Calculated properties

a-SiO2 with a surface OH coverage of 4.1 per nm², reaction O-H* + HfCl4 → O-HfCl3* + HCl at a full inhibitor layer of butanoic acid (bound by nPrCOOH + OH* → C4H7O2* + H2O; 3.4 per nm²), less one molecule per cell,, A = 1.45 nm², P = 10 Pa | transition-state theory on ωB97M-V//r2SCAN+rVV10 (remark: not checked against measurements; one patch of a glass that a learned potential made; the separated products may be too high; the slab has a lower form; with estimated vibrations) | Arrhenius activation energy of desorption of the gaseous product (250 °C) 0.44 eV | log10 of the rate constant of desorption of the gaseous product in s⁻¹ (250 °C) 11.4